Crystal & Space group & Theory & Theoretical E$_{g}$ (direct) [eV] & Orientationally averaged effective hole mass (harmonic average) [m0] \\
\hline
cubic CsNa$_{2}$Sb & Fm-3m & DFT-HSE06 & 1.333 & 0.252 \\